According to r2SCAN+rVV10, Y6FeBr10 (P-1) has a minimum Y–Fe interatomic distance of 2.53 angstrom and a minimum Y–Br interatomic distance of 2.78 angstrom.
At the r2SCAN meta-GGA level, Ba2Pd6AuGe (#12) shows a minimum Pd–Ge interatomic distance of 2.44 angstrom, a minimum Pd–Au interatomic distance of 2.72 angstrom and a minimum Ba–Pd interatomic distance of 3.24 angstrom.
According to r2SCAN meta-GGA, ZrFe2SiP (#107) has a minimum Fe–P interatomic distance of 2.17 angstrom, a minimum Fe–Si interatomic distance of 2.23 angstrom and a minimum Zr–Si interatomic distance of 2.91 angstrom.
At the r2SCAN+U+rVV10 level, RbTiSn2Cl8 (#2) shows a minimum Ti–Cl interatomic distance of 2.36 angstrom, a minimum Sn–Cl interatomic distance of 2.62 angstrom and a minimum Rb–Cl interatomic distance of 3.32 angstrom.
At the r2SCAN meta-GGA level, CaPd2Ga3 (#191) shows a minimum Pd–Ga interatomic distance of 2.62 angstrom and a minimum Ca–Pd interatomic distance of 3.11 angstrom.
According to r2SCAN meta-GGA, Ag2PuS3 (Immm) has a minimum Ag–S interatomic distance of 2.70 angstrom and a minimum Pu–S interatomic distance of 2.70 angstrom.
At the r2SCAN meta-GGA level, Ti2AlGe3 (#38) shows a minimum Al–Ge interatomic distance of 2.60 angstrom, a nearest-neighbour spacing d(Ge–Ge) of 2.62 angstrom and a minimum Ti–Ge interatomic distance of 2.64 angstrom.
According to r2SCAN meta-GGA, La3Mg2Pt3In (#38) has a minimum Mg–Pt interatomic distance of 2.73 angstrom, a minimum Pt–In interatomic distance of 2.83 angstrom and a minimum La–Pt interatomic distance of 3.11 angstrom.
At the r2SCAN meta-GGA level, Nb4Ru7Ge6 (#229) shows a minimum Ru–Ge interatomic distance of 2.47 angstrom and a minimum Nb–Ru interatomic distance of 2.83 angstrom.
At the r2SCAN meta-GGA level, NaBa2Cu3S5 (#12) shows a nearest-neighbour spacing d(S–S) of 2.11 angstrom, a minimum Cu–S interatomic distance of 2.38 angstrom, a minimum Na–S interatomic distance of 2.86 angstrom and a minimum Ba–S interatomic distance of 3.10 angstrom.
According to r2SCAN meta-GGA, Mo9Se11 (Cmcm) has a minimum Mo–Se interatomic distance of 2.52 angstrom.
At the r2SCAN+rVV10 level, La6PtAs2Se3 (#12) shows a minimum La–Pt interatomic distance of 2.98 angstrom, a minimum La–As interatomic distance of 3.01 angstrom and a minimum La–Se interatomic distance of 3.07 angstrom.
At the r2SCAN+U level, SrNi(SeO4)2 (R-3) shows a minimum Se–O interatomic distance of 1.65 angstrom, a minimum Ni–O interatomic distance of 2.07 angstrom and a minimum Sr–O interatomic distance of 2.86 angstrom.
According to r2SCAN+U+rVV10, K3TiCl6 (P21/c) has a minimum Ti–Cl interatomic distance of 2.38 angstrom and a minimum K–Cl interatomic distance of 2.98 angstrom.
According to r2SCAN meta-GGA, AgIn2 (Fm-3m) has a minimum Ag–In interatomic distance of 2.86 angstrom.
According to r2SCAN+rVV10, KNaBeCl4 (#11) has a minimum Be–Cl interatomic distance of 2.01 angstrom, a minimum Na–Cl interatomic distance of 2.77 angstrom and a minimum K–Cl interatomic distance of 3.06 angstrom.
According to r2SCAN meta-GGA, Y2Pt6B (R-3m) has a minimum Pt–B interatomic distance of 2.16 angstrom and a minimum Y–Pt interatomic distance of 2.90 angstrom.
According to r2SCAN+rVV10, CsRb2AlAs2 (#72) has a minimum Al–As interatomic distance of 2.55 angstrom, a minimum Rb–As interatomic distance of 3.38 angstrom and a nearest-neighbour spacing d(Cs–Cs) of 3.42 angstrom.
At the r2SCAN+rVV10 level, Na4Sc3AlTe8 (#166) shows a minimum Al–Te interatomic distance of 2.85 angstrom, a minimum Sc–Te interatomic distance of 2.93 angstrom and a minimum Na–Te interatomic distance of 3.17 angstrom.
At the r2SCAN meta-GGA level, YAgZn17 (#160) shows a nearest-neighbour spacing d(Zn–Zn) of 2.53 angstrom, a minimum Ag–Zn interatomic distance of 2.72 angstrom and a minimum Y–Zn interatomic distance of 3.11 angstrom.
According to r2SCAN meta-GGA, MgZr7 (Fm-3m) has a minimum Mg–Zr interatomic distance of 3.20 angstrom and a nearest-neighbour spacing d(Zr–Zr) of 3.20 angstrom.
At the r2SCAN meta-GGA level, V3IrPt2 (#74) shows a minimum V–Ir interatomic distance of 2.65 angstrom, a minimum V–Pt interatomic distance of 2.69 angstrom and a nearest-neighbour spacing d(Pt–Pt) of 2.70 angstrom.
According to r2SCAN meta-GGA, MgHfZn2 (#123) has a minimum Hf–Zn interatomic distance of 2.83 angstrom and a minimum Mg–Zn interatomic distance of 2.83 angstrom.
According to r2SCAN meta-GGA, TiMo11 (Cmmm) has a nearest-neighbour spacing d(Mo–Mo) of 2.71 angstrom and a minimum Ti–Mo interatomic distance of 2.73 angstrom.
According to r2SCAN+rVV10, BiSbCl (#12) has a minimum Bi–Cl interatomic distance of 2.78 angstrom and a nearest-neighbour spacing d(Sb–Sb) of 2.79 angstrom.
According to r2SCAN meta-GGA, BaPtAg (#187) has a minimum Pt–Ag interatomic distance of 2.69 angstrom and a minimum Ba–Pt interatomic distance of 3.46 angstrom.
At the r2SCAN+rVV10 level, KCaCuCl4 (P21/m) shows a minimum Cu–Cl interatomic distance of 2.25 angstrom, a minimum Ca–Cl interatomic distance of 2.70 angstrom and a minimum K–Cl interatomic distance of 2.98 angstrom.
According to r2SCAN+rVV10, Y8IrS3 (#186) has a minimum Y–Ir interatomic distance of 2.70 angstrom and a minimum Y–S interatomic distance of 2.73 angstrom.
At the r2SCAN meta-GGA level, La2Cu3GaGe4 (P-4m2) shows a minimum Cu–Ge interatomic distance of 2.41 angstrom, a minimum Ga–Ge interatomic distance of 2.57 angstrom and a minimum La–Ge interatomic distance of 3.24 angstrom.
At the r2SCAN+rVV10 level, FeIn2Te4 (I-4) shows a minimum Fe–Te interatomic distance of 2.63 angstrom and a minimum In–Te interatomic distance of 2.81 angstrom.
At the r2SCAN meta-GGA level, CaLa (Pmmn) shows a nearest-neighbour spacing d(Ca–Ca) of 3.76 angstrom and a nearest-neighbour spacing d(La–La) of 3.76 angstrom.
At the r2SCAN meta-GGA level, Dy4O4(BO3)Cl (P21/c) shows a minimum B–O interatomic distance of 1.36 angstrom, a minimum Dy–O interatomic distance of 2.20 angstrom and a minimum Dy–Cl interatomic distance of 2.87 angstrom.